Relaxed structures from a DFT study of these cases:
- a regular Si-Si bond with added 2 Cl near the interface of nitrided SiO2 on Si(001)
- a regular Si-Si bond near the interface of nitrided SiO2 on Si(001)

They can include metastable forms and reference structures, such as a clean host or a free molecule. Learned potentials proposed many of the starting structures, and made any amorphous part.

A periodic cell (Cl2H5N9O79Si169, charge +2), relaxed in r2SCAN:
264
Lattice="12.1738 0 0 0 12.1738 0 0.1774 0.0424 29.7856" pbc="T T T"
O 0.753 5.784 0.129
O 4.856 9.856 0.177
O 7.214 2.597 0.297
Si 1.602 0.291 0.374
Si 10.694 11.732 0.352
Si 8.762 3.059 0.543
Si 4.047 5.399 0.529
O 1.308 3.428 0.634
Si 10.782 7.886 0.599
Si 6.351 10.373 0.618
Si 5.782 1.914 0.652
Si 8.498 7.002 0.723
Si 3.415 9.28 0.73
Si 0.087 6.347 1.556
Si 9.793 1.277 1.728
Si 1.42 2.223 1.732
Si 10.949 9.881 1.81
Si 4.862 3.676 1.874
Si 8.624 4.971 1.874
Si 3.772 7.292 1.869
Si 7.357 8.651 1.892
Si 6.105 0.047 2
Si 2.415 10.94 1.964
Si 11.65 1.856 3.08
Si 10.574 5.442 3.075
Si 1.853 6.761 3.11
Si 8.033 0.624 3.2
Si 3.092 2.983 3.224
Si 6.745 4.328 3.17
Si 5.572 7.922 3.227
Si 9.171 9.288 3.235
Si 0.599 10.306 3.24
Si 4.24 11.648 3.283
Si 9.871 7.33 4.422
Si 0.042 0.04 4.502
Si 7.39 2.484 4.503
Si 11.072 3.654 4.504
Si 2.445 4.891 4.46
Si 4.908 9.766 4.543
Si 6.164 6.107 4.574
Si 1.265 8.511 4.569
Si 8.585 11.037 4.639
Si 3.712 1.262 4.654
Si 4.286 5.495 5.846
Si 8.044 6.721 5.835
Si 1.847 0.645 5.908
Si 5.588 1.866 5.907
Si 9.22 3.085 5.856
Si 0.682 4.284 5.885
Si 11.616 7.922 5.894
Si 3.1 9.143 5.899
Si 6.727 10.388 5.911
Si 10.44 11.623 5.927
Si 9.818 1.277 7.248
Si 4.935 3.691 7.226
Si 8.618 4.907 7.226
Si 0.065 6.104 7.245
Si 3.709 7.306 7.238
Si 7.388 8.536 7.205
Si 11.036 9.765 7.246
Si 2.492 10.989 7.225
Si 6.147 0.038 7.271
Si 1.285 2.48 7.263
Si 7.997 0.634 8.589
Si 11.634 1.883 8.61
Si 3.129 3.073 8.605
Si 6.765 4.303 8.567
Si 10.426 5.513 8.604
Si 1.892 6.705 8.608
Si 5.558 7.92 8.567
Si 9.193 9.156 8.579
Si 0.699 10.378 8.585
Si 4.301 11.604 8.599
Si 0.084 0.036 9.926
Si 7.381 2.467 9.915
Si 6.153 6.107 9.949
Si 9.801 7.339 9.95
Si 1.311 8.561 9.932
Si 4.923 9.755 9.913
Si 8.586 10.973 9.936
Si 3.714 1.254 9.974
Si 11.047 3.706 9.966
Si 2.538 4.892 9.981
Si 1.876 0.642 11.329
Si 5.579 1.84 11.285
Si 9.201 3.098 11.27
Si 0.709 4.279 11.327
Si 7.972 6.702 11.303
Si 11.642 8.009 11.256
Si 3.129 9.129 11.311
Si 6.737 10.366 11.265
Si 10.437 11.58 11.252
Si 4.353 5.532 11.363
Si 9.836 1.251 12.55
Si 5.011 3.662 12.642
Si 0.157 6.202 12.552
Si 7.283 8.52 12.608
Si 2.498 10.958 12.636
Si 6.147 12.176 12.643
Si 1.295 2.462 12.743
Si 8.603 4.881 12.675
Si 11.01 9.795 12.661
Si 3.75 7.367 12.766
Si 10.519 5.601 13.843
Si 8.061 0.609 13.889
Si 9.088 9.187 13.894
Si 3.228 3.027 14.005
Si 0.674 10.392 14.029
Si 4.307 11.54 13.999
Si 11.563 1.731 14.054
Si 6.793 4.271 14.082
Si 1.875 6.733 14.067
Si 5.588 7.966 14.158
Si 11.439 3.829 15.078
Si 9.746 7.366 15.21
Si 7.353 2.321 15.297
Si 2.677 4.878 15.309
Si 8.488 10.986 15.295
Si 3.75 1.171 15.365
Si 1.276 8.586 15.45
Si 6.214 6.059 15.49
Si 4.969 9.863 15.519
Si 12.159 12.102 15.505
Si 11.293 8.626 16.351
Si 5.741 1.221 16.628
Si 1.062 3.894 16.613
Si 10.392 10.864 16.638
Si 1.827 0.853 16.696
Cl 9.932 4.634 16.741
Si 4.233 5.857 16.745
Si 7.972 6.982 16.714
Si 6.6 11.155 16.724
Si 3.204 8.919 16.796
Si 8.874 2.824 16.982
O 3.69 7.374 16.997
O 7.26 8.466 17.035
O 1.418 2.388 17.161
Cl 10.503 1.718 17.578
O 0.689 4.839 17.88
H 5.597 1.832 17.976
H 10.999 7.822 17.973
O 2.167 12.106 18.007
O 4.2 5.191 18.236
O 8.139 3.296 18.323
N 9.922 10.958 18.328
N 2.982 9.495 18.431
N 7.129 10.723 18.392
O 0.351 10.287 18.535
Si 6.973 9.016 18.552
Si 1.892 10.75 18.857
O 5.485 8.626 18.993
Si 8.282 6.553 19.051
Si 8.448 11.525 19.145
O 8.143 0.968 19.362
Si 11.163 10.41 19.411
Si 0.745 5.122 19.473
O 7.068 5.581 19.479
Si 11.023 7.361 19.52
O 7.996 8.134 19.479
Si 4.002 8.714 19.615
Si 3.71 5.592 19.745
O 0.305 6.689 19.681
Si 8.055 2.556 19.769
N 9.815 6.106 19.753
O 3.554 7.192 19.941
O 2.246 4.926 20.024
O 11.759 4.222 20.164
N 10.908 8.892 20.279
O 6.638 3.09 20.363
O 1.949 11.026 20.441
O 11.252 11.62 20.489
Si 6.415 4.684 20.676
Si 10.273 4.652 20.718
O 4.83 4.982 20.74
O 8.707 11.031 20.673
N 9.268 3.194 20.849
O 4.028 9.613 20.962
Si 9.994 11.585 21.529
Si 2.916 10.575 21.666
O 7.302 5.137 21.954
Si 10.703 8.931 22.022
O 9.698 0.813 22.161
O 10.502 5.229 22.222
O 3.491 11.939 22.299
Si 9.257 2.334 22.405
O 9.426 8.066 22.462
O 10.413 10.437 22.555
O 12.045 8.432 22.752
O 2.162 9.698 22.775
O 7.804 2.253 23.131
O 5.842 0.472 23.157
O 10.397 2.929 23.357
Si 6.987 5.685 23.447
Si 10.998 4.416 23.545
O 5.403 5.46 23.5
Si 4.288 0.304 23.592
O 0.429 4.376 23.594
O 7.286 7.266 23.634
Si 0.998 9.109 23.713
Si 8.633 8.137 23.894
O 2.866 5.245 24.049
Si 6.958 1.215 24.075
O 3.841 1.765 24.172
O 8.36 9.663 24.367
O 7.939 0.091 24.634
O 7.787 4.817 24.551
O 0.41 10.294 24.619
Si 1.544 4.616 24.734
Si 4.34 5.413 24.688
O 1.525 7.93 24.675
O 4.079 11.373 24.754
O 10.371 5.009 24.9
H 9.455 7.462 24.887
O 10.302 11.435 25.119
Si 8.742 11.003 25.213
O 6.149 1.939 25.309
Si 4.59 2.445 25.475
O 4.622 4.066 25.54
O 4.532 6.774 25.533
O 1.852 3.276 25.569
Si 8.973 4.649 25.653
O 1.002 5.631 25.843
Si 11.686 10.939 25.787
O 5.34 9.384 25.886
Si 0.909 7.21 25.994
O 9.031 3.145 26.246
O 11.518 7.512 26.211
Si 4.316 10.626 26.155
Si 5.277 7.864 26.479
O 0.373 12.096 26.506
O 2.948 9.95 26.726
O 6.772 7.386 26.787
O 8.374 10.754 26.756
N 3.733 2.026 26.921
O 8.748 5.671 26.86
O 11.288 9.922 26.971
Si 2.268 2.936 27.102
O 1.73 7.678 27.29
O 9.241 8.215 27.308
Si 10.838 8.433 27.35
O 4.817 11.725 27.25
O 10.779 1.49 27.477
Si 8.167 7.025 27.499
Si 9.379 2.273 27.58
Si 12.231 0.868 27.786
H 7.251 1.352 27.784
O 1.126 2.059 27.795
O 4.324 7.953 27.791
Si 2.871 8.692 27.759
N 8.217 1.059 27.853
O 2.34 4.274 28.038
Si 4.189 0.825 28.056
Si 8.431 11.566 28.154
O 9.53 3.328 28.821
O 11.392 8.081 28.811
O 9.845 11.341 28.932
O 2.93 0.392 28.978
O 5.338 1.46 29.005
O 7.271 10.877 29.039
O 7.926 6.788 29.065
H 5.135 5.643 29.159
O 2.553 9.165 29.257
N 0.199 0.115 29.359
Si 2.1 4.722 29.595

A periodic cell (Cl2H5N9O79Si169, charge +2), relaxed in r2SCAN:
264
Lattice="12.1738 0 0 0 12.1738 0 0.1774 0.0424 29.7856" pbc="T T T"
O 0.746 5.783 0.113
O 4.851 9.855 0.188
O 7.211 2.605 0.297
Si 10.695 11.707 0.348
Si 1.607 0.282 0.374
Si 4.036 5.395 0.533
Si 8.763 3.045 0.563
O 1.28 3.432 0.647
Si 10.761 7.882 0.593
Si 6.353 10.355 0.622
Si 5.783 1.915 0.654
Si 8.477 7.021 0.742
Si 3.409 9.285 0.744
Si 0.076 6.347 1.539
Si 9.787 1.256 1.73
Si 1.408 2.216 1.732
Si 10.945 9.872 1.814
Si 4.852 3.672 1.875
Si 8.61 4.974 1.866
Si 3.764 7.292 1.869
Si 7.347 8.656 1.929
Si 6.107 0.043 1.991
Si 2.413 10.945 1.977
Si 11.64 1.849 3.079
Si 10.562 5.447 3.064
Si 1.839 6.763 3.1
Si 8.025 0.622 3.202
Si 3.08 2.981 3.223
Si 6.735 4.332 3.167
Si 5.554 7.921 3.241
Si 9.17 9.296 3.249
Si 0.591 10.308 3.244
Si 4.243 11.653 3.283
Si 9.863 7.33 4.421
Si 0.031 0.041 4.505
Si 7.379 2.489 4.498
Si 11.058 3.658 4.493
Si 2.433 4.895 4.451
Si 4.896 9.771 4.547
Si 6.152 6.106 4.578
Si 1.253 8.509 4.565
Si 8.576 11.044 4.644
Si 3.702 1.262 4.655
Si 9.206 3.096 5.849
Si 4.27 5.498 5.845
Si 8.034 6.726 5.833
Si 1.835 0.645 5.91
Si 5.575 1.876 5.904
Si 0.669 4.292 5.873
Si 11.603 7.926 5.891
Si 3.084 9.148 5.895
Si 6.719 10.393 5.91
Si 10.424 11.638 5.928
Si 9.806 1.296 7.245
Si 4.916 3.698 7.228
Si 8.601 4.915 7.225
Si 0.049 6.106 7.239
Si 3.695 7.316 7.233
Si 7.381 8.543 7.203
Si 11.014 9.774 7.233
Si 2.47 10.984 7.229
Si 6.138 0.047 7.261
Si 1.277 2.492 7.252
Si 7.981 0.658 8.581
Si 11.626 1.911 8.597
Si 3.111 3.082 8.61
Si 6.744 4.315 8.567
Si 10.409 5.522 8.602
Si 1.875 6.714 8.598
Si 5.547 7.93 8.556
Si 9.182 9.17 8.579
Si 0.661 10.379 8.581
Si 4.291 11.611 8.58
Si 0.082 0.066 9.899
Si 7.365 2.484 9.919
Si 6.122 6.122 9.943
Si 9.779 7.347 9.948
Si 1.251 8.552 9.925
Si 4.918 9.77 9.894
Si 8.583 11.002 9.923
Si 3.708 1.248 9.961
Si 11.033 3.722 9.969
Si 2.511 4.908 9.981
Si 3.087 9.151 11.245
Si 6.732 10.405 11.248
Si 10.439 11.637 11.224
Si 1.873 0.648 11.31
Si 5.56 1.848 11.283
Si 9.186 3.116 11.274
Si 0.687 4.306 11.338
Si 7.943 6.711 11.288
Si 11.606 7.966 11.294
Si 4.322 5.55 11.362
Si 9.851 1.287 12.565
Si 4.989 3.674 12.635
Si 7.272 8.55 12.569
Si 11.028 9.848 12.595
Si 2.509 10.96 12.605
Si 6.17 0.029 12.661
Si 1.315 2.471 12.699
Si 8.575 4.904 12.671
Si 12.238 6.154 12.657
Si 3.623 7.403 12.707
Si 9.115 9.246 13.801
Si 8.073 0.696 13.929
Si 11.595 1.891 14.011
Si 3.199 3.087 13.998
Si 10.42 5.528 13.985
Si 5.452 8.074 14.015
Si 0.706 10.326 13.986
Si 4.298 11.589 13.982
Si 6.787 4.244 14.055
Si 1.796 6.773 14.117
Si 9.796 7.469 15.137
Si 0.257 0.053 15.245
Si 5.964 6.109 15.227
Si 8.442 10.978 15.249
Si 3.814 1.254 15.337
Si 2.526 4.88 15.342
Si 7.462 2.396 15.429
Si 11.063 3.757 15.398
Si 4.878 9.898 15.51
Si 1.102 8.578 15.557
Si 7.724 7.229 16.091
H 11.381 11.397 16.168
Si 5.782 1.288 16.63
Si 0.891 3.875 16.648
Si 1.937 0.914 16.688
Si 9.395 2.839 16.742
Si 4.149 5.864 16.708
Si 6.551 11.203 16.688
Si 11.205 8.285 16.833
Si 3.116 8.911 16.795
Si 10.147 10.45 16.751
O 3.649 7.383 17.018
O 7.244 8.483 17.008
O 1.432 2.403 17.163
Cl 10.692 1.353 17.427
Cl 8.455 5.815 17.544
H 5.577 1.801 18.011
O 0.628 4.789 17.96
O 2.274 12.131 17.973
O 8.963 3.369 18.238
O 4.338 5.221 18.201
N 2.995 9.492 18.446
N 7.133 10.792 18.354
N 9.861 10.886 18.374
Si 7.005 9.09 18.506
O 0.379 10.442 18.471
Si 1.938 10.794 18.839
O 5.561 8.664 19.024
Si 8.444 11.606 19.144
O 8.272 1.074 19.257
Si 11.199 7.481 19.313
O 8.172 8.305 19.365
Si 11.211 10.475 19.384
Si 0.837 5.19 19.504
Si 8.428 6.73 19.538
Si 8.404 2.681 19.597
O 0.462 6.778 19.591
Si 4.051 8.721 19.613
Si 3.828 5.576 19.718
O 6.93 3.313 19.934
N 9.992 6.256 19.939
O 2.354 4.945 19.979
O 7.099 6.005 19.977
O 3.7 7.174 19.952
N 11.043 8.952 20.216
O 11.909 4.372 20.364
O 1.963 11.049 20.427
O 11.23 11.714 20.425
Si 6.502 4.672 20.721
O 4.903 4.861 20.702
O 8.662 11.164 20.696
N 9.415 3.26 20.895
Si 10.406 4.749 20.859
O 4.039 9.62 20.959
Si 10.009 11.643 21.507
Si 2.909 10.566 21.657
Si 10.749 8.953 21.936
O 7.276 4.788 22.128
O 9.799 0.862 22.188
O 9.411 8.134 22.306
O 3.464 11.924 22.314
Si 9.283 2.361 22.427
O 10.471 5.283 22.388
O 10.466 10.459 22.478
O 2.141 9.665 22.738
O 12.022 8.405 22.753
O 5.826 0.456 23.127
O 7.805 2.199 23.091
O 10.339 2.958 23.472
O 5.396 5.552 23.531
Si 6.996 5.593 23.512
O 7.41 7.157 23.537
Si 4.281 0.289 23.592
O 0.39 4.375 23.684
Si 10.962 4.428 23.684
Si 0.988 9.084 23.698
Si 8.71 8.102 23.791
Si 6.958 1.174 24.044
O 2.861 5.213 24.041
O 3.837 1.749 24.172
O 8.392 9.597 24.343
O 0.412 10.279 24.598
O 7.916 12.197 24.594
O 7.732 4.779 24.689
Si 4.322 5.411 24.702
H 9.612 7.436 24.721
O 1.52 7.914 24.669
Si 1.553 4.604 24.771
O 4.096 11.358 24.757
O 10.339 5.001 25.047
O 10.297 11.41 25.086
Si 8.743 10.954 25.186
O 6.157 1.905 25.284
Si 4.603 2.425 25.467
O 4.644 4.047 25.513
O 1.866 3.255 25.585
O 4.455 6.752 25.59
Si 8.934 4.607 25.77
Si 11.677 10.914 25.764
O 1.072 5.629 25.897
O 5.328 9.357 25.891
Si 0.924 7.208 26.006
O 11.524 7.468 26.206
Si 4.325 10.616 26.161
O 8.999 3.087 26.303
Si 5.244 7.843 26.5
O 0.367 12.057 26.5
O 2.949 9.965 26.738
O 8.379 10.725 26.735
O 6.738 7.335 26.768
N 3.752 2.008 26.92
O 11.262 9.884 26.929
O 8.693 5.605 26.992
Si 2.28 2.905 27.113
O 9.218 8.167 27.225
O 1.712 7.718 27.304
Si 10.812 8.397 27.317
O 4.839 11.711 27.256
O 10.78 1.442 27.481
Si 8.126 7.015 27.515
Si 9.38 2.216 27.622
Si 12.236 0.829 27.783
H 7.253 1.302 27.836
O 1.133 2.019 27.788
O 4.311 7.969 27.823
Si 2.861 8.717 27.779
N 8.219 1.005 27.899
Si 4.204 0.81 28.059
O 2.349 4.236 28.056
Si 8.44 11.508 28.151
O 9.559 3.28 28.849
O 11.334 8.072 28.795
O 9.858 11.288 28.925
O 2.943 0.382 28.983
O 5.351 1.451 29.005
O 7.286 10.8 29.03
O 7.87 6.894 29.089
H 5.119 5.634 29.157
O 2.539 9.191 29.274
N 0.205 0.086 29.358
Si 2.091 4.712 29.602

A periodic cell (Cl2H5N9O79Si169, charge +1, net moment 1 μB), relaxed in r2SCAN:
264
Lattice="12.1738 0 0 0 12.1738 0 0.1774 0.0424 29.7856" pbc="T T T"
O 0.74 5.756 0.129
O 4.856 9.832 0.174
O 7.206 2.574 0.319
Si 10.687 11.715 0.333
Si 1.606 0.271 0.363
Si 4.031 5.371 0.538
Si 8.752 3.04 0.555
O 1.291 3.398 0.638
Si 10.765 7.87 0.588
Si 6.352 10.354 0.605
Si 5.77 1.895 0.656
Si 8.482 6.988 0.721
Si 3.408 9.263 0.716
Si 0.07 6.326 1.552
Si 9.784 1.25 1.738
Si 1.409 2.198 1.742
Si 10.933 9.863 1.809
Si 4.848 3.654 1.895
Si 8.602 4.956 1.887
Si 3.753 7.272 1.873
Si 7.344 8.631 1.906
Si 6.093 0.021 2.007
Si 2.409 10.92 1.967
Si 11.64 1.825 3.092
Si 10.556 5.422 3.081
Si 1.834 6.739 3.115
Si 8.02 0.597 3.209
Si 3.078 2.954 3.241
Si 6.732 4.303 3.187
Si 5.552 7.9 3.235
Si 9.161 9.267 3.243
Si 0.586 10.286 3.239
Si 4.232 11.618 3.295
Si 9.855 7.303 4.442
Si 0.026 0.012 4.525
Si 7.37 2.455 4.528
Si 11.053 3.63 4.517
Si 2.425 4.867 4.479
Si 6.143 6.083 4.594
Si 1.247 8.486 4.579
Si 4.893 9.736 4.568
Si 3.692 1.23 4.679
Si 8.57 11.009 4.658
Si 1.829 0.606 5.939
Si 5.568 1.832 5.935
Si 9.205 3.053 5.876
Si 0.661 4.254 5.903
Si 4.266 5.464 5.87
Si 8.024 6.692 5.855
Si 11.602 7.893 5.912
Si 3.079 9.111 5.919
Si 6.716 10.357 5.933
Si 10.424 11.589 5.951
Si 7.372 8.503 7.238
Si 9.799 1.244 7.277
Si 1.261 2.449 7.289
Si 4.907 3.659 7.262
Si 8.595 4.876 7.25
Si 0.047 6.073 7.272
Si 3.686 7.276 7.266
Si 11.019 9.728 7.275
Si 2.467 10.945 7.265
Si 6.132 12.174 7.299
Si 7.98 0.599 8.623
Si 11.615 1.846 8.642
Si 3.097 3.039 8.643
Si 6.744 4.272 8.599
Si 10.403 5.479 8.629
Si 1.873 6.665 8.642
Si 5.535 7.885 8.595
Si 9.181 9.114 8.612
Si 0.673 10.32 8.633
Si 4.287 11.564 8.625
Si 7.364 2.435 9.949
Si 4.896 9.715 9.947
Si 3.687 1.206 9.997
Si 11.025 3.676 9.995
Si 2.509 4.859 10.03
Si 6.13 6.079 9.986
Si 9.777 7.296 9.992
Si 1.27 8.494 9.995
Si 8.577 10.932 9.969
Si 0.066 12.167 9.958
Si 5.546 1.817 11.304
Si 9.185 3.067 11.308
Si 7.946 6.667 11.349
Si 11.604 7.912 11.342
Si 6.721 10.32 11.287
Si 10.425 11.541 11.294
Si 1.866 0.577 11.36
Si 0.677 4.241 11.377
Si 4.335 5.495 11.409
Si 3.101 9.077 11.351
Si 9.849 1.227 12.586
Si 6.13 12.146 12.635
Si 1.283 2.398 12.736
Si 5.013 3.634 12.694
Si 8.579 4.85 12.722
Si 12.235 6.097 12.688
Si 7.26 8.49 12.659
Si 10.99 9.742 12.7
Si 2.444 10.884 12.692
Si 3.709 7.321 12.817
Si 8.017 0.65 13.876
Si 9.065 9.176 13.937
Si 3.195 3.007 14.004
Si 10.426 5.482 14.033
Si 4.299 11.488 13.981
Si 11.596 1.766 14.066
Si 1.826 6.687 14.132
Si 0.636 10.27 14.114
Si 6.802 4.219 14.156
Si 5.55 7.923 14.208
Si 8.429 11.022 15.249
Si 3.792 1.147 15.306
Si 2.578 4.814 15.345
Si 9.685 7.375 15.257
Si 7.475 2.316 15.418
Si 11.139 3.675 15.405
Si 12.187 12.101 15.45
Si 4.917 9.836 15.545
Si 6.169 6.013 15.55
Si 1.139 8.457 15.591
H 10.889 9.646 16.436
Si 1.901 0.758 16.629
Si 5.749 1.259 16.609
Si 10.342 11.086 16.569
Si 1.018 3.772 16.712
Si 7.931 7.002 16.747
Si 6.554 11.198 16.683
Si 9.379 2.916 16.754
Si 4.164 5.778 16.795
Si 3.143 8.841 16.816
Si 11.296 7.89 16.854
O 3.697 7.322 17.029
O 7.246 8.516 17.024
O 1.524 2.268 17.103
Cl 11.075 5.687 17.158
Cl 10.788 1.7 17.78
O 2.303 12.037 17.939
H 5.528 1.807 17.973
O 8.696 3.58 18.112
O 1.161 4.548 18.131
O 4.149 5.159 18.308
N 7.146 10.838 18.335
N 9.917 11.05 18.254
O 0.362 10.388 18.42
Si 7.017 9.132 18.526
N 2.963 9.431 18.456
Si 1.911 10.733 18.816
O 5.533 8.768 19
Si 8.47 11.688 19.034
O 8.237 1.157 19.119
Si 8.365 6.714 19.074
Si 11.131 7.489 19.296
Si 11.18 10.494 19.307
Si 8.302 2.764 19.489
O 7.107 5.82 19.547
O 8.074 8.309 19.456
Si 0.879 5.186 19.576
O 0.407 6.762 19.555
Si 4.058 8.752 19.627
Si 3.779 5.611 19.839
N 9.881 6.283 19.791
O 6.827 3.253 19.989
O 3.738 7.219 20.005
N 10.975 8.986 20.178
O 11.829 4.384 20.267
O 2.317 5.087 20.315
O 1.929 11.034 20.402
O 11.277 11.707 20.389
Si 6.519 4.737 20.593
O 8.692 11.251 20.586
Si 10.323 4.832 20.721
N 9.35 3.327 20.775
O 4.931 4.943 20.757
O 4.036 9.669 20.968
Si 10.024 11.7 21.426
Si 2.884 10.597 21.636
Si 10.687 9.01 21.89
O 7.346 5.037 21.96
O 9.801 0.931 22.088
Si 9.258 2.426 22.296
O 10.476 5.348 22.269
O 9.383 8.174 22.328
O 3.426 11.964 22.302
O 10.396 10.519 22.441
O 11.98 8.48 22.704
O 2.128 9.708 22.742
O 7.789 2.249 23.006
O 5.813 0.488 23.099
O 10.313 3.026 23.347
Si 7.022 5.651 23.418
Si 10.969 4.482 23.548
O 5.43 5.481 23.494
Si 4.269 0.319 23.562
O 0.403 4.399 23.606
O 7.354 7.228 23.597
Si 0.947 9.122 23.656
Si 8.672 8.163 23.792
Si 6.958 1.232 23.979
O 2.874 5.228 24.017
O 3.829 1.775 24.159
O 8.344 9.663 24.333
O 7.924 0.102 24.566
O 7.789 4.788 24.555
O 1.461 7.935 24.623
O 0.389 10.304 24.593
Si 1.546 4.622 24.714
Si 4.346 5.415 24.655
H 9.563 7.517 24.748
O 4.1 11.391 24.74
O 10.377 5.038 24.942
O 10.279 11.444 25.098
O 6.164 1.958 25.236
Si 8.717 11.012 25.16
Si 4.606 2.453 25.442
O 4.625 4.074 25.523
O 4.501 6.778 25.512
O 1.848 3.28 25.558
Si 8.973 4.646 25.656
O 1.053 5.645 25.843
Si 11.658 10.931 25.757
O 5.331 9.383 25.875
Si 0.891 7.221 25.961
Si 4.324 10.638 26.134
O 11.495 7.47 26.212
O 9.04 3.143 26.259
Si 5.252 7.859 26.458
O 0.346 12.075 26.5
O 2.95 9.983 26.717
O 8.342 10.776 26.714
O 6.737 7.37 26.791
N 3.751 2.028 26.902
O 8.714 5.655 26.871
O 11.258 9.899 26.931
Si 2.275 2.926 27.079
O 4.832 11.727 27.243
O 1.694 7.734 27.254
O 9.21 8.207 27.279
Si 10.81 8.414 27.323
O 10.785 1.496 27.501
Si 8.139 7.017 27.488
Si 9.38 2.271 27.586
H 7.253 1.346 27.737
Si 2.854 8.716 27.734
Si 12.232 0.854 27.774
O 1.145 2.028 27.772
O 4.295 7.956 27.77
N 8.216 1.056 27.857
Si 4.192 0.825 28.039
O 2.335 4.248 28.043
Si 8.424 11.558 28.125
O 9.52 3.318 28.838
O 11.353 8.082 28.798
O 9.842 11.334 28.905
O 2.936 0.385 28.971
O 5.331 1.457 29.006
O 7.28 10.854 29.031
O 7.91 6.796 29.062
H 5.122 5.614 29.169
O 2.546 9.171 29.243
N 0.2 0.099 29.354
Si 2.086 4.691 29.597
